Computed values

[rev-vdW-DF2 with HSE06 band edges] Ge4SSe3 (P-1), ruthenium interstitial defect, ordered alloy, chemical potentials referenced to the elemental phases (remark: a lower state may be missing; not checked against measurements): formation energy ΔE_f with the Fermi level at the center of the bandgap = 1.36 eV, stable charge state q at midgap E_F = 0.00 e
[HSE06//r2SCAN+rVV10] rearranged form of amorphous Si3N4 with F and NH, after replacing 5.2 N per nm² by 3 F each, reaction N(surface) + 3 HF(g) → 3 F(surface) + NH3(g), in-plane supercell area: 1.16 nm2 (remark: not checked against measurements; a rebuilt layer, which a real surface needn't reach; its edge-sharing tetrahedra may be unusually reactive; one patch of a glass that a learned potential made): avg. reaction energy, zero to current coverage = -3.42 eV, avg. reaction energy, initial coverage 3.4 nm⁻², final coverage as stated = -3.14 eV
[r2SCAN with semicore states] amorphous In-Ga oxide (In:Ga = 1:2), O atom (bonded to 1 In and 2 Ga at 1.84 to 2.20 Å), defect-free, quenched sample 7 (remark: such values missed their lab check; a learned potential made the glass): ¹⁷O C_Q = -4.32 MHz
[rev-vdW-DF2] on-surface decomposition of Al(N(CH3)2)3Cl* to Al(N(CH3)2)2Cl* and N(CH3)2* on the Al-terminated D023 ZrAl3(110) slab (remark: this method puts whole depositions too far uphill): energy change of the surface reaction, each species adsorbed on its own = -1.22 eV
[hybrid DFT (HSE06)] h-BN, magnesium replacing boron complexed with carbon replacing nitrogen, at the measured lattice, charge +1, spin 1/2, about Cs symmetry, nucleus: N with 3 B at 1.44 to 1.45 Å, 2.45 Å from the atom with the most spin, mean of 2 alike, the lower in isotropic coupling's size of 2 such: smallest-magnitude principal value of the ¹⁴N hyperfine tensor = 4.06 MHz, principal component of A(¹⁴N) with the second-largest magnitude = 4.12 MHz, largest-magnitude principal value of the ¹⁴N hyperfine tensor = 9.66 MHz, core-polarization contribution to the ¹⁴N isotropic hyperfine coupling constant = -1.65 MHz
[r2SCAN+rVV10] a free-standing (10-10) film of 4 cation layers cut from hexagonal (P-3m1) La2O3, indexed on a 3.9 × 3.9 × 6.1 Å cell, 2×1 cell, with 2 H2O taken up on each face per 48 Å² cell (remark: not checked against measurements; sensitive to the arrangement of H): effective coordination number (ECoN) of cation layer 1 from the higher-vacuum-level surface = 5.9, effective coordination number (ECoN) of cation layer 2 from the higher-vacuum-level surface = 6.1, effective coordination number (ECoN) of cation layer 3 from the higher-vacuum-level surface = 6.1, effective coordination number (ECoN) of cation layer 4 from the higher-vacuum-level surface = 5.8
[rev-vdW-DF2] decomposition of adsorbed NH2NH to adsorbed NH2 and adsorbed NH on the Ni(111) surface (remark: this method missed its lab check): E_TS − E_IS, with the adsorbed reactant as initial state = 0.63 eV
[rev-vdW-DF2] AlN(10-10), with one NH2 on each top Al and one H on each top N, band of the symmetric N-H stretch of weakly hydrogen-bonded NH2 bonded to Al (2 modes per cell) at the reacting site after the step N-H* + N-Hf(NH2)3* → (N)2Hf(NH2)2* + NH3 (earlier: HfCl4 binds at N-H and loses Cl as HCl, then NH3 replaces the grafted group's Cl with NH2, releasing HCl (three times)), 0.9 nm² cell (remark: the product may have lower forms): mean length of the bonds involved in the stretch = 1.021 Å